* Al5As3Sb2 (Cm): PET-OMat-S+D3(BJ) (machine-learned potential) compression modulus 65 GPa
* CaMg₄Ag₂ (P4₂/mnm): DFT-r2SCAN cell length a 8.341 Å, c-axis lattice parameter 4.564 Å
* NbMo, (110) surface slab, thickness of about 9 Å, with substitution of the outermost Nb by Ta: BEEF-vdW work function φ 4.7 eV
* BaLaNO (Pmc2₁), neutral V_{La}, simulation box of 32 atoms: DFT-r2SCAN average outward displacement of the defect's nearest neighbors 0.569 Å, largest displacement magnitude among host-lattice atoms 0.667 Å
* AgCu9 (P4/mmm), (110) surface, 7.3 Å film: r2SCAN+D3(BJ)-ATM (remark: doubtful: it includes the strain energy of another functional's geometry) surface energy σ 1.8 J/m^2
* Cs₂ThI₂Br₄ (I4/mmm): DFT-r2SCAN E_f -2.1 eV atom⁻¹
* (101) Mg₄FeRh₅ surface (P4/mmm), 9.0-Å-thick slab: DFT-HSE06 mean density of states in a window of roughly ±0.2 eV centred on E_F 0.289 states/eV per atom, near-E_F spin polarization -11.69 %, maximum site-projected spin moment 3.704 μB
* La₂ZrO₅ (Cmcm), neutral V_{La}, simulation box of 32 atoms: DFT-r2SCAN total spin magnetic moment of the cell 1 μB, maximum site-projected spin moment 0.660 μB
* SrRuRhSi2 (I-4m2): DFT-PBEsol second-order elastic constant C33 117.5 GPa, second-order elastic constant C44 74.87 GPa, Poisson's ratio (Voigt–Reuss–Hill average) 0.209, longitudinal sound speed in the polycrystalline material 5.519 km/s, isotropic aggregate V_S 3.349 km/s, Debye temperature from elastic wave velocities 423.6 K
* MgHf₂O₅ (Cmcm): r2SCAN+rVV10 (remark: doubtful: it includes the strain energy of another functional's geometry) E_f -3.7 eV atom⁻¹
* In₃Se₄ (P4̄3m): DFT-PBEsol compression modulus 25 GPa
* (010) Ca₂MgWN₄ surface (Pmn2₁), 12.8-Å-thick slab: DFT-PBEsol ionisation energy 3.1 eV
* Pd₂AuSnSb (P3m1), Pb_{Sn}, on 1 of 6 sublattice sites: optB88-vdW mean density of states in a window of roughly ±0.4 eV centred on E_F 0.405 states/eV per atom
* MgHf5N6 (C2/m): BEEF-vdW (remark: doubtful: it includes the strain energy of another functional's geometry) E_f -1.6 eV atom⁻¹
* Zr2Ru3PdSi3 (Amm2), (110) surface, 5.3 Å film: DFT-PBEsol work function φ 4.0 eV
* Sn₄AsTe₇ (P3̄m1), P_{Te} (site 4 of 4), on 1 of 21 sublattice sites: DFT-r2SCAN mean density of states in a window of roughly ±0.4 eV centred on E_F 0.428 states/eV per atom
* La₂Ni₂Ga (P4/mbm), Fe_{Ni}, on 1 of 12 sublattice sites: DFT-HSE06 mean density of states in a window of roughly ±0.4 eV centred on E_F 0.536 states/eV per atom
* (001) ZrGa₂Al₃ surface (C2/c), 15.6-Å-thick slab: DFT-PBEsol work function φ 4.1 eV
* keatite (silica), Yb_{Si} (site 1 of 2), on 1 of 12 sublattice sites: HISS calculated energy separation between the highest filled and lowest empty states 0.000 eV, total spin magnetic moment of the cell 2 μB, maximum site-projected spin moment 0.997 μB
* AgHg₂GaS₂Se₂ (Cm): DFT-r2SCAN atomic volume 25 A^3/atom
* GaAl4P2Sb3 (Cm), (010) surface, 6.2 Å film: DFT-PBEsol ionisation energy 5.1 eV
* Y₂Co₂Zn (Immm): DFT-PBEsol atomic volume 18 A^3/atom
* Fe₇Pt₃Ni₂ (P2/m), neutral Oᵢ, simulation box of 24 atoms: DFT-r2SCAN mean density of states in a window of roughly ±0.4 eV centred on E_F 0.568 states/eV per atom, near-E_F spin polarization -55.26 %, total spin magnetic moment of the cell 47.71 μB, maximum site-projected spin moment 3.141 μB
* (112̄0) BaPd₂Ge surface (P6₃/mmc), 10.9-Å-thick slab: BLYP (remark: doubtful: it includes the strain energy of another functional's geometry) surface energy σ 0.5 J/m^2
* La₃Sc₂Ge₃ (P6₃/mcm), Lu_{Sc}, on 1 of 8 sublattice sites: r2SCAN+SOC (remark: doubtful: it includes the strain energy of another functional's geometry) energy of substitution -0.1 eV
* Zr₃TaSe₈, neutral V_{Se} (site 1 of 4) in a sheet, supercell size: 36 atoms, reference: pure elements: PET-OMat-S (machine-learned potential) E_form 2.2 eV
* Au₃Cu (Pm3̄m): DFT-HSE06 mean density of states in a window of roughly ±0.4 eV centred on E_F 0.245 states/eV per atom
* Cu3Au-type PtNi₃, Ir_{Pt}, on 1 of 8 sublattice sites: BEEF-vdW mean density of states in a window of roughly ±0.4 eV centred on E_F 1.497 states/eV per atom, near-E_F spin polarization -49.35 %, total spin magnetic moment of the cell 18.82 μB, maximum site-projected spin moment 0.770 μB
* ordered In₀.₅Al₀.₅P₀.₅Sb₀.₅ (Pmc2₁), Ge_{Sb}, on 1 of 8 sublattice sites: DFT-PBEsol calculated widest DOS gap near the Fermi level E_F 0.212 eV, calculated energy separation between the highest filled and lowest empty states 0.000 eV
* MoIr₂ (Pnma), Pt_{Ir} (site 2 of 2), on 1 of 16 sublattice sites: DFT-PBEsol energy of substitution 0.1 eV
* Ca5Mg4Y (P4/mmm): DFT-r2SCAN E_f 0.0 eV atom⁻¹
* HfNiAuAl (P3̄m1), Zr_{Hf}, on 1 of 8 sublattice sites: r2SCAN+SOC mean density of states in a window of roughly ±0.4 eV centred on E_F 0.415 states/eV per atom